Computed values

When PtNbS3Se (P3m1) is calculated with DFT-r2SCAN (remark: doubtful: it includes the strain energy of another functional's geometry), the formation energy is -0.77 eV per atom.
When cadmium titanium bromide (CdTiBr6) (R-3) is calculated with DFT-r2SCAN, the formation energy is -1.30 eV per atom.
We ran DFT-PBEsol on intermetallic Sc2FeCo3 (R-3m) and found that its formation energy is -0.35 eV per atom.
We ran DFT-PBEsol on Ti2Mo2C3 (R-3m) and found that its formation energy is -0.40 eV per atom.
We ran DFT-HSE06 on FeSrBaSbO6 (F-43m) (remark: doubtful: it includes the strain energy of another functional's geometry) and found that its formation energy is -2.27 eV per atom.
When ScSbSTe2 (Cm) is calculated with DFT-HSE06 (remark: doubtful: it includes the strain energy of another functional's geometry), the formation energy is -0.44 eV per atom.
We ran HSE06+D3(BJ) on Ta2SnS6 (P1) (P1 order) (remark: doubtful: it includes the strain energy of another functional's geometry) and found that its formation energy is -0.90 eV per atom.
We ran DFT-PBEsol on TiGeO4 (I-4m2) and found that its formation energy is -2.39 eV per atom.
When MgSc2O (R-3m) is calculated with DFT-PBEsol, the formation energy is -1.55 eV per atom.
We ran PET-OMAD-S (machine-learned potential) on intermetallic Ta4Ti5 (I4/mmm) and found that its formation energy is 0.07 eV per atom.
When InAlS2 (I4/mcm) is calculated with DFT (LDA) (remark: doubtful: it includes the strain energy of another functional's geometry), the formation energy is -0.97 eV per atom.
We ran vdW-DF2 on Sr3Zr2O7 (I4/mmm) (remark: doubtful: it includes the strain energy of another functional's geometry) and found that its formation energy is -3.57 eV per atom.
When cadmium tin oxide (CdSnO2) (Pmn2_1) is calculated with revTPSS (remark: doubtful: it includes the strain energy of another functional's geometry), the formation energy is -1.06 eV per atom.
We ran MACE-MPA-0 (machine-learned potential) on ordered Mg0.25Hg0.75Se0.5Te0.5 (Cmmm) and found that its formation energy is -0.25 eV per atom.
When intermetallic Ni3Al (I4/mmm) is calculated with PET-OMat-S (machine-learned potential), the formation energy is -0.41 eV per atom. Experiment gives Ni3Al (Cu3Au type, Pm-3m) a formation enthalpy of -37.6 kcal/mol.
When intermetallic Pd4Al (I4/m) is calculated with DFT-r2SCAN, the formation energy is -0.52 eV per atom.
We ran DFT-PBEsol on palladium platinum silicide (PdPt3Si4) (Cm) and found that its formation energy is -0.71 eV per atom.
When Y4CGa2 (I4/mmm) is calculated with SevenNet-l3i5 (machine-learned potential) (remark: doubtful: it relaxed to a cell whose proportions differ from the given one's by over 8%), the formation energy is -0.50 eV per atom.
We ran SOGGA11 on intermetallic YSc3Ru6Ni2 (R3m) and found that its formation energy is -0.42 eV per atom.
When CaLi (Pm-3m) is calculated with LAK, the formation energy is 0.00 eV per atom.
We ran DFT (LDA) on intermetallic RhAgCu2 (Pmm2) (remark: doubtful: it includes the strain energy of another functional's geometry) and found that its formation energy is 0.18 eV per atom.
When intermetallic BaRh3Sn2 (P6/mmm) is calculated with DFT-PBEsol, the formation energy is -0.55 eV per atom.
When Fe2Al2Si (P-3m1) is calculated with DFT-HSE06, the formation energy is 0.25 eV per atom.
When iridium nickel silicide (Ir3NiSi2) (Ibam) is calculated with LAK (remark: doubtful: it includes the strain energy of another functional's geometry), the formation energy is -0.55 eV per atom.
We ran DFT-r2SCAN on Tl2Cu2TiSe4 (C2/m) and found that its formation energy is -0.68 eV per atom.
We ran DFT-r2SCAN on manganese boride (MnB2) (Pmmn) and found that its formation energy is -0.23 eV per atom. Experiment gives MnB2 (P6/mmm) a formation enthalpy of -94.2 kJ/mol (298 K).
We ran DFT-HSE06 on LaBaP2O8 (P-3m1) (remark: doubtful: it includes the strain energy of another functional's geometry) and found that its formation energy is -2.69 eV per atom.
When CoAu3In4 (P-3m1) is calculated with DFT-PBEsol, the formation energy is -0.13 eV per atom.
We ran DFT-PBEsol on scandium titanium germanide (Sc2TiGe) (Cmcm) (remark: doubtful: it relaxed to a cell whose proportions differ from the given one's by over 8%) and found that its formation energy is -0.41 eV per atom.
When intermetallic LaCoGa6 (P4/mmm) is calculated with DFT-HSE06, the formation energy is -0.40 eV per atom.
We ran DFT-r2SCAN on intermetallic PdPt3Sn8 (Pm-3m) and found that its formation energy is -0.41 eV per atom.
When ordered PtSSe0.5Te0.5 (P2_1/m) is calculated with optB88-vdW (remark: doubtful: it includes the strain energy of another functional's geometry), the formation energy is -0.39 eV per atom.